## monoclinic PdCu3Br8 (space group C2/m, No. 12)
r2SCAN+rVV10 results
me* along b: 2.8 m_e
electron effective mass me* along the c direction: 6.4 m_e